1. t-phase HfO2 (P42/nmc) with 6.25% Gd (cation-site basis) and 1.56% compensating O vacancies (O-site basis), coherent with the (111) plane of the polar phase at +2% biaxial strain, in its own most stable orientation, one SQS supercell (Hf30Gd2O63): HSE06 on r2SCAN+rVV10 geometries (remark: not checked against measurements; the tetragonal cell is distorted, and is tetragonal only on average; 4f levels left out) highest filled level relative to the polar Pca21 film's (aligned at the anions) -0.02 eV, lowest empty level relative to the polar Pca21 film's (aligned at the anions) 0.94 eV
2. freestanding HfO2 membrane with (-101) faces and 8 cation layers, derived from the monoclinic P21/c polymorph, 5 H2O adsorbed on each surface per 35 Å² cell: r2SCAN+rVV10 (remark: the same calculation in HSE06 missed its lab check; some molecules are loosely bound and turn easily; sensitive to the arrangement of H; the k-mesh can miss a band edge) ionisation energy (from the bulk band edge, mean of both faces) 5.95 eV
3. bare C54-TiSi2(001), O atom (in C3CoO3; bonded to C, and to Ti of the surface; O-C 1.23 Å, O-surface Ti 2.11 Å) of reacted Co(CO)3(NO) (split into C3CoO3 (on Si and Ti), N (on Si and Ti) and O (on Si and Ti)), coverage 0.64 per nm²: PBEsol ΔSCF on r2SCAN+rVV10 geometries (remark: not checked against measurements; the thin slab distorts; the surface is metastable, as it has a lower form; other products may be lower) core-level O 1s binding-energy shift (relative to O bonded to C in gaseous Co(CO)3(NO), after adding the adsorbate-free surface's work function) -4.24 eV
4. short-circuited Mo(110)/Pca2_1-ZrO2(001)/Mo(110) heterostructure, 8 cation planes thick, bcc Mo strained to fit the film, abrupt single-domain model, polarization counted from cubic fluorite, with 1/2 O removed for each outermost cation at its top interface: r2SCAN+rVV10 (remark: not checked against measurements; such voltages were far off in lab checks, mostly with the wrong sign) built-in voltage (top electron barrier minus bottom, at zero displacement field) -0.21 V
5. one Al adatom at the triangular-microfaceted B step of the Pt(111) surface: RPBE energy at the step's foot relative to the terrace -0.703 eV
6. hydroxyl-covered (0001) face of alpha-Al2O3 with 15.3 bridged OH groups/nm², band of the antisymmetric Si-O stretch of O bonded to C and Si (one mode per cell) at the reacting site after the step O-H* + SiPh(OMe)3 → O-SiPh(OMe)2* + MeOH, cell covering 1.4 square nanometres: rev-vdW-DF2 (remark: the product may have lower forms) mean length of the stretching bonds 1.668 Å
7. near-interface Si dangling bond with two O and one Si back-bonds at SiO2 on Si(110), 1.4 Å into the amorphous SiO2 from interface 1, total charge 0, reaction: among the atoms of Si• + H2S, a step that breaks S-H and forms Si-H: r2SCAN+rVV10 + transition-state theory with a kT/h prefactor (remark: one path at one site in one model; a more direct path may be much lower; the products have a lower arrangement; not checked against measurements) log10 of the zero-point-corrected reverse rate per second (at 125 °C) 9.4, log10 of the zero-point-corrected reverse rate per second (at 400 °C) 11.0
8. α-cristobalite SiO2(101) with 4.9 Q³ silanols/nm², C atom (bonded to 2 H, C and Al; C-C 1.54 Å, C-Al 1.95 Å) of intact adsorbed AlEt2Cl, 0.61 nm⁻² coverage: r2SCAN on r2SCAN+rVV10 geometries Bader charge of C (ground state) -0.68 e, Bader charge of C (with the core hole, counting its charge) -1.34 e, adsorbate's gain of Bader electrons with the core hole (which overstates the charge transfer) 0.06
9. Si0.5Ge0.5(100)-(2×1):H, one H per dimer atom, with an F areal density of 4.9 nm⁻² replacing H, recoil ejection of Ge from the surface, kick along the outward normal to the Ge atom, which has 2 Ge-Si and 1 Ge-Ge bonds to the surface and lies 2.62 Å below the highest atom, 1.22 nm² cell at 0 K, one trajectory after a recoil of 7.486 eV: r2SCAN molecular dynamics force pulling the Ge back (at 11.8 fs) 2.40 eV/Å, force pulling the Ge back (at 23.8 fs) 3.33 eV/Å, force pulling the Ge back (at 38.8 fs) 3.25 eV/Å, force pulling the Ge back (at 56.8 fs) 2.05 eV/Å, force pulling the Ge back (at 79.3 fs) 1.10 eV/Å, force pulling the Ge back (at 104.8 fs) 0.69 eV/Å
10. BH3* → BH2* + H* on Ru(0001) precovered with 23.6 B/nm², 1.02 nm² of surface per periodic cell: optB88-vdW//rev-vdW-DF2 (remark: the same calculation in rev-vdW-DF2 missed its lab check on clean surfaces' barriers; the layer has a lower arrangement that the search missed; the saddle has no imaginary mode on a rigid slab; counts from the reactant's rearranged layer; the top may be too high, as its layer is in a higher form than the reactant's; the search may have missed a lower arrangement of the layer) energy of the transition state relative to the gas-phase reactant -1.54 eV, energy of the transition state less that on the clean surface, both relative to the gas 0.90 eV
11. ZrHfO4 (No. 7), C_O–H_i complex, 1Hf+2Zr-coordinated O site (mean 2.11 Å), net spin polarization 0 μB in the +1 charge state and 1 μB in the 0 charge state: DD-r2SCAN (remark: a lower electronic state was found; one charge is never the lowest (negative U); from an extrapolated curve; such values missed their lab check) relaxation energy (charge 0, from the geometry of charge +1) 3.15 eV
12. diamond cubic Si (Fd-3m), interstitial Si, net spin 0 μB at charge 0 and 1 μB at charge -1: DFT-r2SCAN (remark: one charge would lose its carrier to a band; such energies were too low in their lab check) vertical emission energy if radiative (hole capture at charge -1) 0.73 eV
13. Zr at the Σ11 (113)[1-10] symmetric tilt grain boundary in fcc Rh, substituting on the most compressed Rh site, one solute atom per 0.84 nm²: DFT-r2SCAN (remark: this method missed its lab check) segregation energy from a substitutional site in bulk Rh (negative if bound) 0.04 eV
14. tetragonal P42/nmc phase of HfO2 with Ca on 3.12% of the cation sublattice, 1.56% of O sites vacant for charge compensation and a further 1.56% vacant without compensation, fully relaxed, single Hf31CaO62 SQS: r2SCAN+rVV10 (remark: the tetragonal cell is distorted, and is tetragonal only on average) effective coordination number of Ca 6.6, mean bond length of O 2.136 Å
15. Ru(Me-amd)2(CO)2 adsorbed on Al-terminated RuAl(100), Me-amd: N,N'-dimethylacetamidinate: detailed balance with unit sticking on r2SCAN+rVV10//rev-vdW-DF2 (remark: the same calculation in rev-vdW-DF2 missed its lab check on binding energies) log10 of the desorption rate constant in s⁻¹ (200 °C) -1.6, log10 of the desorption rate constant in s⁻¹ (300 °C) 2.5
16. gas-phase protolysis Pt(CH3)(NH2)2Cp + NH3 → Pt(NH2)3Cp + CH4: PBE0-D3(BJ)//ωB97X-D3(BJ) (remark: the same calculation in ωB97M-V missed its lab check on activation energies) activation enthalpy at 298 K (from separated reactants, singlet path) 155.9 kJ/mol
17. MoP (No. 187), vacancy-mediated migration of Na, replacing molybdenum, with a molybdenum-site vacancy as its partner: PBEsol on r2SCAN geometries (remark: not checked against measurements; a structure wasn't relaxed in its final electronic state; activation energies built on it missed their lab check) migration barrier (within the (001) plane) 4.04 eV, upper bound on the migration barrier (in all three dimensions) 5.64 eV, top of the highest hop in which the guest moves (above the lowest guest-vacancy pair) 0.86 eV
18. zinc-blende InP (No. 216), Pt_In, charge +1, spin 1, about Cs symmetry, nucleus: In with 4 P at 2.55 to 2.60 Å, 4.15 Å from the atom with the most spin, mean of 2 alike: PBEsol on HSE06 geometries (remark: the ground state is unsure; the isotropic part lacks core polarization) isotropic ¹¹⁵In hyperfine coupling a 34.7 MHz, axial ¹¹⁵In hyperfine coupling b (A∥ = a + 2b) 4.50 MHz
19. B at the Σ7 (111) twist grain boundary of fcc Cu, solute in interstitial positions, 0.86 per nm² of boundary area: r2SCAN + Landauer transport (remark: this method missed its lab check on pure metals' clean boundaries; the solute changed the boundary's structure; may not be converged) specific resistance added to the clean boundary's 0.032 fΩ m², specific resistance 0.136 fΩ m², mean electron reflection probability 13.2 %, Landauer conductance per area 0.9691 ×10¹⁵ S/m²
20. the gas-phase oxidative addition IrCl3 + CH3OH → IrH(CH3O)Cl3: CCSD(T)//ωB97X-D3(BJ) (remark: the same calculation in ωB97M-V missed its lab check on activation energies; strong spin-orbit coupling is left out; its basis overbinds saddles with such heavy atoms, so the barrier is probably too low) activation enthalpy at 298 K (from separated reactants, triplet path) 44.2 kJ/mol
21. reaction Co(acac)2(g) → Co(s) + 9/2 C(s) + 2 CO2(g) + 7/2 CH4(g), acac: acetylacetonate: optB88-vdW//rev-vdW-DF2 (remark: this method missed its lab check, putting depositions too far uphill) electronic reaction energy -2.88 eV, reaction free energy with each gas at 1 bar (200 °C) -5.96 eV, reaction free energy with each gas at 1 bar (300 °C) -6.53 eV, reaction free energy with each gas at 1 bar (400 °C) -7.10 eV
22. amorphous In-Ga oxide (In:Ga = 3:1), O atom (bonded to 2 In and 2 Ga; 3.76 Å from the defect) at an O vacancy (charge +2; the missing O was bonded to 4 In; nearest metals In at 2.2 Å, In at 2.4 Å, In at 2.7 Å, In at 2.7 Å and In at 3.3 Å): LAK on r2SCAN geometries (remark: such values missed their lab check; a learned potential made the glass; includes a lasting rearrangement of the glass) quadrupole coupling C_Q of ¹⁷O -2.21 MHz
23. 4H-SiC (No. 186), Al_Si–C_Si complex, global-minimum configuration found for each charge state: DFT-HSE06 (remark: not checked against measurements) lowest principal value of the elastic dipole (positive if it expands the crystal) (charge -1, Fermi level at the valence band top) -11.4 eV, middle principal value of the elastic dipole (positive if it expands the crystal) (charge -1, Fermi level at the valence band top) -9.1 eV, highest principal value of the elastic dipole (positive if it expands the crystal) (charge -1, Fermi level at the valence band top) -7.1 eV
24. formation of SiH3* and Cl* from SiH3Cl* on the Ni/Si-terminated NiSi(111) slab with CO preadsorbed at a surface density of 8.6 nm⁻², 1.16 nm² of surface per periodic cell: optB88-vdW//rev-vdW-DF2 (remark: the same calculation in rev-vdW-DF2 missed its lab check on clean surfaces' barriers; the surface itself rearranges; the layer rearranges into a higher form than its reference, and a lower one may exist; the barrier may be too high, as the path starts above the reactants' lowest state) reverse activation barrier from the separately adsorbed products 2.40 eV